DFT results

Compound & Case & Theory & Remark & Result \\
\hline
gaseous Te(NMe2) & name: (dimethylamido)tellurium & binary-encounter-Bethe (BEB) theory on Hartree-Fock orbitals with an ωB97M-V threshold & not checked against measurements; its ionization threshold is unsure & electron-impact ionization rate coefficient (Maxwellian electrons, kT = 2 eV) 1.1e-15 m³/s; electron-impact ionization rate coefficient (Maxwellian electrons, kT = 3 eV) 5.9e-15 m³/s; electron-impact ionization rate coefficient (Maxwellian electrons, kT = 5 eV) 2.7e-14 m³/s; electron-impact ionization rate coefficient (Maxwellian electrons, kT = 10 eV) 1.1e-13 m³/s \\
amorphous InGaZnO$_{4}$ with a low mass density of 5.24 g cm⁻³ & In atom (bonded to 5 O; to 6 O without the defect; 3.52 Å from the defect) at an O vacancy (charge 0; the missing O was bonded to 1 Ga and 2 Zn; nearest metals Ga at 1.4 Å, Zn at 1.6 Å, Zn at 2.4 Å, Zn at 3.2 Å and In at 3.5 Å) & DFT-r2SCAN & such values missed their lab check, which had only other elements; a learned potential made the glass & quadrupole coupling C_Q of ¹¹⁵In -206 MHz; field-gradient asymmetry η 0.84 \\